Crystal, Symmetry, Case, Theory, Remark, Result
gas-phase reaction SiH2I2 + NH3 → SiHI2(NH2) + H2, -, -, PBE0-D3(BJ), -, "molar enthalpy of reaction, Δ_rH_m, at 298 K -47.0 kJ mol⁻¹; entropy of reaction at 298 K and 1 bar -16 J/(mol K)"
clean a-Al2O3 slab, -, "Ti atom (in Cl3Ti; bonded to 3 Cl, and to 2 O of the surface) of reacted TiCl4 (split into Cl3Ti (on Al and O) and Cl (on Al)), coverage 0.90 × 10¹⁴ cm⁻²", HSE06 ΔSCF on r2SCAN+rVV10 geometries, "its lab check passed, but had no case like this; one small patch, and a learned potential made the glass; its calibration, in a metal, may not carry over; other products may be lower; less sure, as electrons probably drifted into a level that the hole pulls down; less sure for a transition metal in a compound", binding energy Eb of the titanium 2p3/2 level with respect to the vacuum level of the surface without adsorbates (calibrated to one measured line) 464.33 eV
tungsten carbide (WC), P-6m2, "randomly distributed O_C substitutional defects, c = 2.9/100 per lattice site, or 6% relative to C sites only", PBEsol, -, shortest O–O distance 4.05 Å; shortest O–C distance 2.81 Å; shortest O–W distance 2.20 Å; shortest C–C distance 2.82 Å; shortest C–W distance 2.15 Å; shortest W–W distance 2.79 Å
zinc-blende InP, F-43m, "H on P's site, neutral, H relaxed off the site, like an interstitial beside a vacancy, 1e20 defects/cm³", r2SCAN + T-matrix and Boltzmann transport, this method missed its lab check, mean phonon-defect scattering rate τ⁻¹ at 0.5 THz from the mass perturbation VM alone 0.0034 ns⁻¹; mean phonon-defect scattering rate τ⁻¹ at 1 THz from the mass perturbation VM alone 0.064 ns⁻¹; mean phonon-defect scattering rate τ⁻¹ at 1.5 THz from the mass perturbation VM alone 0.49 ns⁻¹; mean phonon-defect scattering rate τ⁻¹ at 2 THz from the mass perturbation VM alone 2.6 ns⁻¹; mean phonon-defect scattering rate τ⁻¹ at 3 THz from the mass perturbation VM alone 2.6 ns⁻¹
glassy ZrO2, -, "reaction Zr-O + H2 → Zr-H + H-O of one molecule with one Zr-O bond, single typical site: bond length 2.02 Å, Zr under attack with 7 O neighbors, departing O with 3 Zr neighbors and angles to the bond of 107° and 145°", PBE0-D3(BJ) on r2SCAN+rVV10 geometries, a learned potential made the glass; the attacked bond doesn't fully break, calculated transition-state band gap at Γ 4.89 eV; calculated Γ-point electronic gap of the cell in the reaction's final state 5.41 eV
"thermal ALD of NiAl on Al/Ni-terminated NiAl(110) from NiCp(NO), then AlCl3, then H2", -, "doses: 10 Pa for 2 s then 100 Pa for 10 s then 100 Pa for 10 s, with 5 s purges", a mean-field microkinetic model on r2SCAN+rVV10//rev-vdW-DF2 (worse than guessing on published processes), "this model missed its lab check; the model has no sink for the precursor's carbon, so any that stays limits growth; saturation is unsure, as dense layers rebuild the surface; no growth of NiAl, with solid Al2O3 favoured; that may be false, as this functional puts deposition too far uphill; not yet steady", net Al atom uptake per ALD cycle at 300 °C 0.049 atoms/nm²; net Ni atom uptake per ALD cycle at 300 °C 0.048 atoms/nm²; net Al atom uptake per ALD cycle at 400 °C 0.035 atoms/nm²; net Ni atom uptake per ALD cycle at 400 °C 0.022 atoms/nm²
extra gallium atom in CH2-bridged organosilicate glass (SiCOH) with a CH2 bridge fraction of 0.25, -, "defect charge +3, EF at mid-gap, mean over cells (lowest-energy site in each)", DD-PBE0 on r2SCAN geometries, not checked against measurements; the glass is a bond-switching model, incorporation energy relative to an isolated Ga atom 4.02 eV
gas-phase dissociative electron attachment e⁻ + SiEt → Si⁻ + C2H5, -, -, CCSD(T)//ωB97X-D3(BJ), not checked against measurements, 0 K thermochemical threshold energy 1.37 eV
monoclinic hafnium oxide, P2_1/c, "P on the O site (PO), 3-fold Hf-coordinated O site, mean distance 2.08 Å, total magnetic moment 1 μB for q = +6 and 0 μB for q = +5, metastable configuration for q = +5", r2SCAN, it has rearranged away from the named sites; one charge is never the lowest (negative U); an unsure charge correction; such energies were too low in their lab check, vertical photoluminescence energy for electron capture at charge +6 1.90 eV
single Cu adatom on one layer of pseudomorphic Nb on W(110), -, -, RPBE, the same calculation in r2SCAN+rVV10 missed its lab check on metal adatoms; the added element's arrangement is assumed, adatom binding energy relative to the free atom (negative = bound) -3.019 eV
"near-interfacial V_O in an amorphous Al2O3/InGaZnO4 bilayer, both layers amorphous", -, "distance to interface 2 = 1.4 Å, in a-Al2O3, Al coordination number 3", HSE06, one site in one model; a metastable level; this method missed its lab check, thermodynamic charge-state transition energy (+1/0) measured from the valence band top of amorphous InGaZnO4 2.61 eV; depth of the (+1/0) defect level below the conduction band edge of amorphous InGaZnO4 0.01 eV; thermodynamic charge-state transition energy (+1/0) measured from the valence band top of amorphous Al2O3 2.43 eV; depth of the (+1/0) defect level below the conduction band edge of amorphous Al2O3 3.01 eV
reaction 3 Rh(CH2CHCH2)(CO)2(g) + 4 SiH3N(CH3)2(g) → Rh3Si4(s) + 3 CH3CHCH2(g) + 4 HN(CH3)2(g) + 6 CO(g) + 5/2 H2(g), -, -, CCSD(T) with measured sublimation enthalpies and rev-vdW-DF2's formation energy of the solid, -, heat of reaction at 298 K (ΔH) -4.77 eV
neutral B atom interacting with a neutral W atom in vacuum, -, "lowest-lying state found, central collision (b = 0), energy in the centre-of-mass frame", scalar-relativistic MP2, not checked against measurements, minimum interatomic separation R_min in a collision at 1000 eV 0.4151 Å; minimum interatomic separation R_min in a collision at 3000 eV 0.271 Å
indium nitride (InN), -, "Sn on the In site (SnIn), charge state +1, free-carrier scattering neglected, directionally averaged", PBEsol (partly with r2SCAN force constants) + T-matrix and Boltzmann transport, the same calculation in r2SCAN missed its lab check on dopants that give free carriers; the defect's scattering is probably a little low; the host's gap nearly or wholly closes in this functional, "threshold defect concentration (10% decrease in lattice thermal conductivity κ_lat, 300 K) 5.3e+19 per cm³; threshold defect concentration (50% decrease in lattice thermal conductivity κ_lat, 300 K) 8.9e+20 per cm³"
C, Fd-3m, "Nb on C's site, charge +1, Nb relaxed off the site, no free-carrier scattering", PBEsol (partly with r2SCAN force constants) + T-matrix and Boltzmann transport, "the same calculation in r2SCAN missed its lab check on dopants that give free carriers; rough, as it's largely extrapolated to long waves; from a small supercell, whose images affect the defect strongly", lattice thermal conductivity (LTC) with 1 × 10^21 defects/cm^3 at T = 300 K 122 W/(m K)
the reaction Mo((CH3)3CN)2Cl2* + AlH3* → Mo((CH3)3CN)2Cl* + AlH3Cl* on Mo(110), -, -, RPBE//rev-vdW-DF2, "a lower path, on which other bonds change too, may exist; the barrier may be far too high, as the path may not begin at the reactant's lowest pose", "ETS − EIS, with the reactants adsorbed separately as the initial state 1.10 eV"
amorphous SiO2 with 4.1 OH per nm², -, "reaction Mo(cht)(CO)3 → Mo(cht)(CO)2* + CO (Mo(cht)(CO)3 = tricarbonyl(cycloheptatriene)molybdenum) at a full inhibitor layer of bis(dimethylamino)dimethylsilane (bound by SiMe2(NMe2)2 + H* → SiC4H12N* + C2H7N; 2.1 per nm²), less one molecule per cell,, 1.45 nm² cell, gas at 10 Pa", transition-state theory on rev-vdW-DF2//r2SCAN+rVV10, not checked against measurements; one patch of a glass that a learned potential made; the reference layer relaxed to a lower form; the separated products may be too high; the slab has a lower form; with estimated vibrations, Arrhenius activation energy for product desorption into the gas phase at 250 °C 0.41 eV; common logarithm of k_des in s⁻¹ for the volatile product at 250 °C 9.6
gas-phase dissociative electron attachment e⁻ + Ta(tBu)Cl4 → Ta(tBu)Cl3⁻ (rearranged) + Cl, -, -, ωB97M-V//ωB97X-D3(BJ), not checked against measurements, 0 K thermochemical threshold energy 2.14 eV
bare TiN(100) surface, -, "inhibitor layer of CF3COOH (bound by CF3COOH → C2O2F3* + ½ H2), 1.78 nm² supercell, coverage of 0.6 molecules/nm²", r2SCAN+rVV10, -, vdW surface coverage fraction 0.10; largest pinhole diameter 13.7 Å; ⟨z_top⟩ of the adsorbed molecules relative to the surface 4.7 Å
the aqueous cleavage of the Si-N bond of Si(NH2)F2-N(SiH3)2 (a cluster model of silicon nitride) by water (helped by H3PO4), -, "3 further explicit waters, etchant at 1 mol/L, associative path", LC-ωPBE-D3(BJ)/SMD//B3LYP-D4, "this method missed its lab check; the change with temperature is unreliable; probably overstates the barrier, as another protonated group would leave first; ωB97M-V's Si-N barriers are far below those from measured etch rates", log10(k_Eyring/s⁻¹) per bond at 80 °C with 1 mol/L etchant 2.5; log10(k_Eyring/s⁻¹) per bond at 160 °C with 1 mol/L etchant 4.7
gaseous AsO(OH), -, name: hydroxooxoarsenic, B2GP-PLYP-D3(BJ)//ωB97X-D3(BJ), not checked against measurements, vertical IE 10.99 eV; ionization energy (adiabatic) 10.66 eV; EA (vertical) 0.54 eV; electron affinity (adiabatic) 0.86 eV; vertical detachment energy (VDE) of the anion 1.00 eV
the aqueous cleavage of the Si-O bond of Si(OSiH3)3-OH (a cluster model of SiO2) by H3PO4 with H3O⁺, -, "3 further explicit waters, etchant at 1 mol/L, its parts already together, associative path", PBE0-D3(BJ)/SMD//B3LYP-D4, this method missed its lab check; the change with temperature is unreliable, log10 of the Eyring rate constant per bond (s⁻¹) at 80 °C and 1 M preassociated etchant 2.3; log10 of the Eyring rate constant per bond (s⁻¹) at 160 °C and 1 M preassociated etchant 2.3
cobalt monosilicide (CoSi), P2_13, "free-standing wire, 0.78 nm across and running along [100],, wire stoichiometry Co10Si10, 20-atom 1D unit cell, alternative spin state, summed moment 2.71 μB/cell, max. local moment 0.86 μB", RPBE on rescaled r2SCAN geometries, functionals differ widely on its moments, energy per 20-atom cell relative to the spin state with moments of up to 0.77 μB summing to 1.59 μB 0.011 eV
Al3Lu, Pm-3m, at stoichiometry, RPBE + transition-state theory with r2SCAN vibrations, the same calculation in r2SCAN missed its lab check on diffusion in compounds; a lower path may exist, activation energy for net-transport (not tracer) diffusion of Lu at 300 °C 3.71 eV; log10 of the mass-transport (non-tracer) diffusion coefficient of Lu in cm²/s at 100 °C -47.1; log10 of the mass-transport (non-tracer) diffusion coefficient of Lu in cm²/s at 300 °C -29.6; log10 of the mass-transport (non-tracer) diffusion coefficient of Lu in cm²/s at 400 °C -24.8